We ran TASK on interstitial oxygen near the SiO<sub>2</sub>/Si(001) heterointerface (0.1 Å into the amorphous SiO2 from interface 1, bonded to 2 Si at charge 0) (remark: one site in one model; shallow levels aren't counted) and found that its stable charge across the gap of Si is 0.00 e.